crystal & symmetry & case & theory & remark & result \\
\hline
beta-trisilicon tetranitride & - & pair made of substitutional P on the Si site and substitutional P on the Si site, charge -1, spin 1/2, about C1 symmetry, nucleus: N with 3 Si at 1.72 to 1.74 Å, 3.04 Å from the atom with the most spin & DD-PBE0 on HSE06 geometries & this charge is never the stable one & isotropic part of the nitrogen-14 hyperfine tensor 4.56 MHz; nitrogen-14 anisotropic hyperfine parameter (A∥ − a)/2 1.75 MHz; ¹⁴N nuclear quadrupole coupling constant -2.47 MHz; Voronoi spin population of the atom 0.042 electrons \\
amorphous indium zinc oxide with an atomic In:Zn ratio of 1:3 & - & Zn atom (bonded to 4 O at 1.88 to 2.02 Å), quenched structure 1, no defects & r2SCAN with semicore states & such values missed their lab check; a learned potential made the glass & ⁶⁷Zn quadrupole coupling constant (C_Q) -16.2 MHz \\
gallium mononitride & P6$_{3}$mc & wurtzite phase, under pure shear stress on the (0001) plane in the [2-1-10] direction & RPBE & the same calculation in r2SCAN missed its lab check & τ$_{ideal}$ (true shear stress, first peak) 17.4 GPa \\
electron-impact dissociative attachment of NHBr gas forming NH and Br⁻ & - & - & ωB97M-V//ωB97X-D3(BJ) & not checked against measurements & 0 K thermochemical threshold energy -1.14 eV \\
N on O's site in amorphous InGaZnO4 of low density (5.53 g/cm³) & - & charge +1, as N bonded to an O, with O bonded to Ga at 1.90 Å, and N bonded to Ga at 1.94 Å, Ga at 1.95 Å, Ga at 1.99 Å & DFT-r2SCAN & a learned potential made the glass & oxygen–nitrogen bond length 1.454 Å; highest harmonic wavenumber of the defect with the host atoms frozen 901 cm^-1; Bader charge of that O -0.83 e; Bader charge of that N -0.92 e \\
Al_In + H near the interface of amorphous Al$_{2}$O$_{3}$ on amorphous In$_{3}$GaZn$_{2}$O$_{8}$ & - & distance from interface 1 into the amorphous In$_{3}$GaZn$_{2}$O$_{8}$: 2.3 Å & TASK & one site in one model; one charge is only metastable; the glass itself may hold the carrier; the same calculation in HSE06 missed its lab check & ε(+1/0) − E$_{VBM}$, a-In$_{3}$GaZn$_{2}$O$_{8}$ 3.01 eV; ε(+1/-1) − E$_{VBM}$, a-In$_{3}$GaZn$_{2}$O$_{8}$ 2.42 eV \\
the gas-phase dissociation IrCp(C2H4)(CO) → Ir(C2H4)(CO) + Cp & - & - & r2SCAN-D4//ωB97X-D3(BJ) & not checked against measurements & 0 K bond dissociation energy 4.06 eV \\
α-aluminum(III) oxide & - & substitutional Br on the O site, spin state with total moment 0 μB for defect charge +5 and 1 μB for defect charge +4 & DFT-r2SCAN & it has rearranged away from the named sites; one charge is never the lowest (negative U); an unsure charge correction; such energies were too low in their lab check & vertical transition energy for radiative electron capture, initial charge state +5 4.80 eV; E$_{abs}$ for hole photoemission to the valence band from q = +5 (vertical) 2.35 eV \\